According to r2SCAN+rVV10, trichloro(cyclopentadienyl)hafnium adsorbed on pristine (100) surface of TiN (1.16 nm² cell) has a shortest adsorbate–surface Hf–N distance (Hf of the adsorbate, N of the surface) of 2.13 Å, a shortest adsorbate–surface Cl–Ti distance (Cl of the adsorbate, Ti of the surface) of 2.51 Å, a largest relative Hf–Cl bond length change (elongation) in the adsorbed molecule of 9 % and a Bader net charge of the adsorbate of -0.52 e.